Computed values

Formula  System  Functional  Remark  Harmonic frequency ω [1/cm]
α-cristobalite SiO2(101) with 4.9 single silanols per nm²  band of the bend of OH bonded to Si (one mode per cell) at the reacting site before the step Hf-O-H* + SiH(NMe2)3 → Hf-O-SiH(NMe2)2* + HNMe2 (earlier: HfCl4 binds at O-H and loses Cl as HCl, then H2O replaces the grafted group's Cl with OH, releasing HCl (three times)), 1.6 nm² cell  rev-vdW-DF2  such values missed their lab check in r2SCAN+rVV10  1073